DFT results

When intermetallic TiIrPdCu (F-43m) is calculated with r2SCAN meta-GGA, the states at the Fermi level per eV per atom of its element (Ti 3d) is 0.40, the states at the Fermi level per eV per atom of its element (Ir 5d) is 0.14, the states at the Fermi level per eV per atom of its element (Pd 4d) is 0.16 and the states at the Fermi level per eV per atom of its element (Cu 3d) is 0.062. We ran r2SCAN meta-GGA on bismuth gold oxide (BiAu3O6) (C2/m) and found that its electron mass (at 7° from [10−1]) is 0.54 m_e, its electron mass (along b) is 0.95 m_e and its electron mass (at 28° from the normal to the ab plane) is 2.3 m_e. When Y2Ba9Si6O24 (R-3) is calculated with r2SCAN meta-GGA, the volume is 15.8 Å³ per atom. When intermetallic Ca3NiGa2 (Pnma) is calculated with r2SCAN meta-GGA, the mean Bader charge (Ca) is 1.32 e, the mean Bader charge (Ni) is -1.11 e and the mean Bader charge (Ga) is -1.42 e. We ran r2SCAN meta-GGA on calcium lanthanum nickel boride (CaLaNi8B2) (P6/mmm) and found that its quadrupole coupling size (La) is 41.4 MHz, its highest NQR line (La) is 8.87 MHz, its field gradient Vzz (B) is -0.49 ×10²¹ V/m², its field gradient's asymmetry (B) is 0.00, its quadrupole coupling size (B) is 0.476 MHz and its highest NQR line (B) is 0.238 MHz. We ran HSE06 hybrid DFT on sodium thallium chloride (Na3TlCl4) (Pmmm) and found that its calculated band gap is 3.70 eV. When RbSrCdCl5 (C2/c) is calculated with r2SCAN+rVV10 shifted to the HSE06 gap, the onset of direct absorption at 1 per μm is 5.58 eV, the calculated onset above band gap is 0.06 eV, the onset of direct absorption at 10 per μm is 6.16 eV, the direct absorption at 589 nm is 0.00 per μm and the efficiency of an ideal solar cell 0.5 μm thick by direct absorption is 0.0 %. We ran r2SCAN meta-GGA on thallium plutonium fluoride (Tl2PuF6) (P4_2/mnm) and found that its energy above hull is 65 meV/atom, its cohesive energy is 4.40 eV/atom, its density is 6.23 g/cm³ and its formation energy with spin-orbit coupling is -2.964 eV/atom. We ran r2SCAN meta-GGA on intermetallic TiFe2Al5 (I4/mmm) and found that its unscreened plasma energy of free electrons is 3.25 eV, its least unscreened plasma energy over polarisations is 2.30 eV, its lowest plasmon is 17.35 eV, its sunlight absorbed by an opaque piece is 43 %, its daylight through a 10 nm film is 19 % and its width of hyperbolic range is 0.00 eV. When α-Ga4GeO8 (C2/m) is calculated with r2SCAN meta-GGA, the electrons per atom (filled shells, Ga 4s) is 0.5, the band centre from the valence band top (filled shells, Ga 4s) is -5.81 eV, the electrons per atom (filled shells, Ga 4p) is 0.7, the band centre from the valence band top (filled shells, Ga 4p) is -3.59 eV, the electrons per atom (filled shells, Ge 4s) is 0.6 and the band centre from the valence band top (filled shells, Ge 4s) is -7.62 eV. When intermetallic NiPd6Au (P4/mmm) is calculated with r2SCAN meta-GGA, the log moment slope with log volume is 0.70 and the hydrostatic bulk modulus is 179 GPa. We ran r2SCAN meta-GGA on intermetallic La2Pd4AuZn3 (P-4m2) and found that its wavelength (dip in reflectance) is 550 nm and its reflectance (dip in reflectance) is 47 %. When C8H17N5O5Zn (C2) is calculated with r2SCAN+rVV10, the calculated band gap is 4.67 eV. We ran r2SCAN meta-GGA on intermetallic ScIrGa (Pnma) and found that its mean interband ε2 from 800 to 2500 nm is 40. When Zr3GeTe3 (I4_132) is calculated with r2SCAN+rVV10, the states at Fermi level with spin-orbit coupling is 0.39 per eV per atom. When potassium lead mercury iodide (K2PbHgI6) (P1) is calculated with r2SCAN+rVV10, the energy of formation is -0.95 eV per atom. We ran r2SCAN meta-GGA on intermetallic Sc2AgGa3 (P3m1) and found that its nearest neighbours (Ag–Ga) is 2.56 Å, its nearest neighbours (Ga–Ga) is 2.60 Å, its nearest neighbours (Sc–Ag) is 2.84 Å and its nearest neighbours (Sc–Ga) is 2.86 Å. When Mn3As2 (Cmc21) is calculated with HSE06 hybrid DFT, the calculated band gap is 0.00 eV. We ran r2SCAN meta-GGA on Hf2TaFe3 (P4/mmm) and found that its states at Fermi level with spin-orbit coupling is 0.50 per eV per atom and its cohesive energy with spin-orbit coupling is 5.68 eV/atom. When Y2W2O7 (C2/m) is calculated with r2SCAN+U, the elastic constant (C11) is 287 GPa, the elastic constant (C12) is 128 GPa, the elastic constant (C13) is 126 GPa, the elastic constant (C22) is 326 GPa, the elastic constant (C23) is 138 GPa and the elastic constant (C33) is 359 GPa. We ran r2SCAN+rVV10 on Bi2Ba6NF (Fm-3m) and found that its field gradient Vzz (F) is 0.00 ×10²¹ V/m². When intermetallic LaRhPt2 (R-3m) is calculated with r2SCAN meta-GGA, the width of hyperbolic range is 0.00 eV and the mean interband ε2 from 800 to 2500 nm is 48. We ran r2SCAN meta-GGA on BeNa2B2O5 (C2/c) and found that its elastic constant (C11) is 148 GPa, its elastic constant (C12) is 74.2 GPa, its elastic constant (C13) is 41.7 GPa, its elastic constant (C22) is 204 GPa, its elastic constant (C23) is 34.3 GPa and its elastic constant (C33) is 73.7 GPa. When 6H-perovskite Ir2Ba3NaO9 is calculated with r2SCAN shifted to the HSE06 gap, the refractive index at 589 nm (across c) is 2.40 and the refractive index at 589 nm (along c) is 1.83.